Simulation summary

Crystal & Symmetry & System & Theory & Remark & Result \\
\hline
Ga4Al3N3P4 & Cm & S substituting for N (next to 4 Al), 1 in 9 & r²SCAN+D3(BJ)-ATM & doubtful & total spin magnetic moment of the cell 0.000 μ_B; maximum site-projected spin moment 0.000 μ_B \\
Mo2 V9 & C2/m & (110)-oriented surface, 4.0 Å thin film & GGA-PBEsol & - & work function φ 4.11 eV \\
vesignieite BaH$_2$Cu$_3$V$_2$O$_{10}$ & C2/m & - & optB88-vdW & not the ground state & maximum site-projected spin moment 0.002 μ_B \\
Hf1 Mo1 Si4 & P4/mmm & (110)-oriented surface, 9.1 Å thin film & mBEEF & doubtful: it includes the strain energy of another functional's geometry & surface energy 1.82 J/m² \\
ordered In$_{0.75}$Al$_{0.25}$P & R$\bar{3}$m & - & r²SCAN+SOC & - & density of states within about 0.4 eV of the Fermi energy 0.410 states/eV per atom \\
Au10 Sr1 Zn2 & P$\bar{1}$ & neutral gold vacancy (VAu) (site 3 of 6), vs. pure elements, 26 atoms/cell & BEEF-vdW & doubtful: it includes the strain energy of another functional's geometry & defect formation energy 0.34 eV \\
La4InGe & P21/m & neutral La vacancy (next to 2 Ge and 1 In), 24-atom cell & vdW-DF2 & - & density of states within about 0.4 eV of the Fermi energy 1.183 states/eV per atom \\
Hf1 Se5 Ta1 Te1 Zr1 & Cm & - & PET-OMat-S (machine-learned potential) & doubtful: it includes the strain energy of another functional's geometry & ΔH$_f$ -1.05 eV atom⁻¹ \\
Ba2 Ir1 Ni1 Zn6 & R$\bar{3}$m & (11$\bar{2}$0)-oriented surface, 6.6 Å thin film & r²SCAN & - & work function φ 3.30 eV \\
S1 Si1 U1 & P4/nmm & (100)-oriented surface, 5.6 Å thin film & GGA-PBEsol & - & ⟨d$_{NN}$⟩ 2.579 angstrom; extent of the slab's atomic coordinates along the surface normal 3.784 angstrom; min. internuclear distance 2.493 angstrom \\
Sb1 Sc1 Te1 & I4/mmm & (100)-oriented surface, 6.2 Å thin film & PET-OMAD-S (machine-learned potential) & - & surface energy 0.74 J/m² \\
Sc$_2$C (discandium carbide) & P$\bar{3}$m1 & - & r²SCAN+D3(BJ) & - & density of states within about 0.4 eV of the Fermi energy 0.722 states/eV per atom \\
Mn3 Rh2 Se8 & C2/m & - & r²SCAN & not the ground state & ΔH$_f$ -0.62 eV atom⁻¹ \\
Ge1 Mn2 & I4/mmm & (001)-oriented surface, 12.3 Å thin film & GGA-PBEsol & - & work function φ 4.33 eV \\
C3 Ge4 Si5 & P3m1 & substitutional antimony on the germanium site (SbGe) (site 1 of 4), sublattice concentration 1/12 & DFT-LDA & - & density of states within about 0.4 eV of the Fermi energy 0.138 states/eV per atom \\
B1 Ca1 N3 Sr2 & P4/mmm & - & PET-OMat-S (machine-learned potential) & without LO-TO splitting & ω$_{max}$(Γ) 1665 cm^-1 \\
Hf4SiN3 & P63/mmc & neutral He interstitial, 64-atom cell & SCAN & - & density of states within about 0.4 eV of the Fermi energy 0.343 states/eV per atom \\
C1 S1 Sc4 Se2 & Cmmm & - & HISS & - & polycrystalline transverse sound velocity 3.995 km/s; Debye temperature derived from elastic moduli 504.4 K \\
TiMnRuSi & F-43m & - & r²SCAN+rVV10 & - & density of states within about 0.4 eV of the Fermi energy 0.646 states/eV per atom; spin polarization near the Fermi level -91.57 %; maximum site-projected spin moment 1.238 μ_B \\
Bi4 Cs4 Hg1 Rb4 Zn1 & C2/m & - & GGA-PBEsol & doubtful & orientationally averaged effective hole mass (harmonic average) 1.084 m₀ \\
Al2 Ga4 N5 P1 & R3 & substitutional oxygen on the nitrogen site (ON) (site 3 of 3), sublattice concentration 1/10 & HSE & - & computed largest gap near E$_F$ 1.401 eV; computed HOMO-LUMO energy gap ΔE$_{HL}$ 0.268 eV; total spin magnetic moment of the cell 1 μ_B; maximum site-projected spin moment 0.137 μ_B \\
ZnGaAlO4 & Imma & - & G0W0+BSE & - & 589 nm refractive index with excitonic contributions included 1.879 \\
La1 N3 Nb1 Zr1 & P2$_1$/m & - & PET-OMAD-S (machine-learned potential) & - & VRH shear modulus G 111.4 GPa; VRH Young's modulus 280.7 GPa; isotropic Poisson ratio (VRH) 0.260; speed of sound (longitudinal, polycrystalline) 6.677 km/s; polycrystalline transverse sound velocity 3.805 km/s; Debye temperature derived from elastic moduli 533.7 K \\
Fe2 P4 Sr1 & I4/mmm & neutral strontium vacancy (VSr), 28-site supercell & N12 & - & density of states within about 0.4 eV of the Fermi energy 0.576 states/eV per atom \\
Al1 Ca4 Zn2 & R$\bar{3}$m & - & mTASK & - & density of states within about 0.4 eV of the Fermi energy 0.547 states/eV per atom \\
Ag3SnSe4 & I-42m & Cu substituting for Ag (site 2 of 2), 1 in 12 & r²SCAN & - & substitution energy E$_{sub}$ -0.30 eV \\
Bi2 La1 Sb2 & Cmcm & (100)-oriented surface, 9.0 Å thin film & HISS & - & work function φ 3.95 eV \\
Pd7Al3 & C2/m & (110) surface, 3.9 Å film & r²SCAN & - & work function φ 4.68 eV \\
Cs1 Hg2 In1 Se4 & I222 & (100)-oriented surface, 13.7 Å thin film & r²SCAN & - & computed band-gap energy 2.06 eV \\
Mo1 S1 Se7 W3 & Pm & substitutional bismuth on the selenium site (BiSe) (site 6 of 7), sublattice concentration 1/14 & HSE & doubtful: it includes the strain energy of another functional's geometry & substitution energy E$_{sub}$ 2.41 eV \\
Co1 Fe5 Ni2 Pd2 & P4/mmm & substitutional manganese on the iron site (MnFe) (next to 4 Co, 4 Fe and 4 Ni), with 20% manganese & r²SCAN & - & density of states within about 0.4 eV of the Fermi energy 0.633 states/eV per atom; spin polarization near the Fermi level -59.70 %; total spin magnetic moment of the cell 20.14 μ_B; maximum site-projected spin moment 3.599 μ_B \\
Y2Ni4AuAs3 & P-4m2 & neutral Y-on-Ni antisite (site 1 of 3), 30-atom cell, from the pure elements & GGA-PBEsol & - & defect formation energy 1.38 eV \\